Compound	Symmetry	System	Method	Remark	Result
Cu2TeBr6	R-3	-	HSE06+D3	-	calculated minimum vertical band gap 2.590 eV; reciprocal of the direction-averaged inverse hole effective mass 1.897 mₑ
RbLiPbCl$_6$	P312, no. 149	(11-20) face, 13.2 Å thick layer	HSEsol	-	calculated minimum vertical band gap 1.430 eV
ZrPtSSe3	Cm	-	HSE06+D3	-	calculated minimum vertical band gap 1.334 eV; reciprocal of the direction-averaged inverse hole effective mass 0.644 mₑ
Cd$_2$HgSeTe$_2$	Cmc2$_1$, no. 36	-	PBEsol+D3	-	calculated minimum vertical band gap 0.189 eV
ordered In$_{0.75}$Al$_{0.25}$As	P3m1, no. 156	(11-20) face, 6.3 Å thick layer	optPBE-vdW	-	calculated minimum vertical band gap 1.022 eV
CsO3Cl	R3m	-	r²SCAN+rVV10	-	calculated minimum vertical band gap 5.826 eV
gamma-cesium lead triiodide	-	-	hybrid DFT (HSE06)	-	calculated minimum vertical band gap 3.304 eV
Bi2AsS2	C2/m	(010) surface, 8.1 Å film	HISS	doubtful: the gap is so narrow that the bands may be crossed or inverted	calculated minimum vertical band gap 0.079 eV
alpha-lithia	-	(311) face, 13.8 Å thick layer	HISS	-	calculated minimum vertical band gap 4.821 eV
Pb2GeBr6	P-31m	sheet, 1 layer	HSE03	-	calculated minimum vertical band gap 3.179 eV
SrRhO$_6$At	P312, no. 149	(11-20) face, 5.4 Å thick layer	hybrid DFT (HSE06)	-	calculated minimum vertical band gap 2.460 eV
Rb$_2$HgGeSe$_4$	I-4, no. 82	(100) face, 3.9 Å thick layer	N12-SX	-	calculated minimum vertical band gap 2.384 eV